DFT results

When a surface Ga atom (bonded to 4 O, and to N of the adsorbate; 1.9 Å below the adsorbate-free surface's top heavy atom) beside the adsorbed product of the step OH* + NH3 → NH2* + H2O on (010)-oriented β-Ga2O3 with a hydroxylated surface (terminal OH: 5.8 × 10¹⁴ cm⁻², bridging OH: 5.8 × 10¹⁴ cm⁻²) (coverage = 0.73/nm2) is calculated with r2SCAN on r2SCAN+rVV10 geometries (remark: the product may have lower forms), the Bader effective charge of gallium in the ground state is 1.89 e and the Bader charge on Ga in the core-hole state, including the charge of the hole is 2.27 e.

When a surface Ga atom (bonded to 3 As, and to C of the adsorbate; 0.3 Å below the adsorbate-free surface's top heavy atom) beside intact adsorbed MgCp2 on bare GaAs(110) (coverage 0.74 per nm²) is calculated with r2SCAN on r2SCAN+rVV10 geometries (remark: partly dissociated, with a bond stretched by over 18%), the Bader effective charge of gallium in the ground state is 0.83 e and the Bader charge on Ga in the core-hole state, including the charge of the hole is 0.78 e.

When a complex of C incorporated on the As sublattice and Sn incorporated on the In sublattice in CuAu-type In0.5Ga0.5As (alternating In and Ga (001) planes (real alloy largely random), charge state 0) is calculated with r2SCAN meta-GGA, the Ga Bader charge (mean of 2 atoms, 2.7 Å from defect centre) is 0.82 e, the Bader atomic charge at a single In site (distance to defect centre: 2.8 Å) is 0.81 e, the Bader atomic charge at a single As site (distance to defect centre: 3.2 Å) is -0.69 e, the As Bader charge (mean of 2 atoms, 3.3 Å from defect centre) is -0.69 e, the As Bader charge (mean of 2 atoms, 4.1 Å from defect centre) is -0.70 e and the As Bader charge (mean of 2 atoms, 4.2 Å from defect centre) is -0.70 e.

We ran r2SCAN meta-GGA on a complex of Li incorporated on the Ga sublattice and S incorporated on the N sublattice in gallium nitride (GaN) (net charge -1 e) and found that its Ga Bader charge (mean of 2 atoms, 3.8 Å from defect centre) is 1.60 e.

We ran r2SCAN meta-GGA on Ga incorporated on the Ru sublattice in ruthenium aluminide (RuAl) (Pm-3m, #221) and found that its net Bader charge of gallium is -0.51 e, its magnetic moment on the Ga atom is 0 μB, its relaxation volume is 2.7 Å³, its closest Ga-Al contact is 2.71 Å and its closest Ga-Ru contact is 2.89 Å.

When interstitial Ga (Ga_i) diffusion in dimolybdenum carbide (Mo2C) (Pbcn, #60) (b > c > a) is calculated with r2SCAN meta-GGA, the QTAIM (Bader) net atomic charge of Ga at the saddle point is 0.06 e, the m_Ga at the TS is 0 μB, the V_rel (saddle point) is 16.2 Å³, the shortest Ga-Mo interatomic distance at the saddle point is 2.26 Å and the shortest Ga-C interatomic distance at the saddle point is 2.51 Å.

When one Ga atom on suspended single-layer h-BN with a 21.8° tilt GB made of 5-7 rings, N-N bonded (adsorbed state for incidence from below) is calculated with r2SCAN+rVV10, the Ga Bader charge is 1.13 e, the Hirshfeld spin moment of Ga is 0.72 μB, the net spin magnetization is 1 μB and the shortest Ga–N distance d_min is 1.85 Å.

When Cd incorporated on the Ga sublattice in gallium phosphide (GaP) (charge -1, atom: Ga with 4 P at 2.32 to 2.37 Å, 3.9 Å from the defect) is calculated with r2SCAN meta-GGA, the ground-state partial charge on gallium from Bader analysis is 0.80 e and the Bader charge difference Δq of Ga (defective minus pristine crystal) is 0.00 e.

When a surface Ga atom (bonded to 3 O, and to N of the adsorbate; 2.6 Å below the adsorbate-free surface's top heavy atom) beside the adsorbed product of the step Hf(NMe2)3* → Hf(NMe2)2* + NMe2* (earlier: Hf(NMe2)4 dissociates at its bond to NMe2) on clean amorphous InGaZnO4 (coverage = 0.86/nm2) is calculated with r2SCAN on r2SCAN+rVV10 geometries (remark: one small patch, and a learned potential made the glass; the product may have lower forms), the Bader effective charge of gallium in the ground state is 1.82 e and the Bader charge on Ga in the core-hole state, including the charge of the hole is 2.19 e.

We ran r2SCAN meta-GGA on a complex of Ga incorporated on the Ti sublattice and Ga incorporated on the Ti sublattice in rutile (titanium dioxide) (charge -2, atom: Ga with 6 O at 1.95 to 1.99 Å, part of the defect) and found that its ground-state partial charge on gallium from Bader analysis is 2.02 e.